Simulation summary

Heusler GaNbNi$_{2}$ by r2SCAN => K$_{0}$ 203 GPa
AlCuZr$_{2}$ (Fm$\bar{3}$m) by r2SCAN => K$_{0}$ 118 GPa
Cd$_{2}$MgSe$_{3}$ (Imm2) by r²SCAN+rVV10 => K$_{0}$ 53 GPa
HfNTi$_{3}$ (Pmn2$_{1}$) by r2SCAN => K$_{0}$ 144 GPa
Mn$_{3}$MoNi$_{12}$ (Im$\bar{3}$m) by r2SCAN => K$_{0}$ 199 GPa
PbTe$_{4}$Y$_{5}$ (I4/m) by r²SCAN+rVV10 => K$_{0}$ 65 GPa
Ag$_{2}$BeGeSe$_{4}$ (I$\bar{4}$) by r2SCAN => K$_{0}$ 59 GPa
B$_{2}$Fe$_{3}$Zn (C2/m) by r2SCAN => K$_{0}$ 186 GPa
Lu8Y7MoO18(O2)7 (Cm) by r2SCAN => K$_{0}$ 152 GPa
Ag$_{2}$CuPSe$_{4}$ (I$\bar{4}$2m) by r²SCAN+rVV10 => K$_{0}$ 61 GPa
Al$_{2}$AsRh$_{5}$ (Pbam) by r2SCAN => K$_{0}$ 213 GPa
C$_{2}$GdKO$_{6}$ (C2/c) by r²SCAN+rVV10 => K$_{0}$ 60 GPa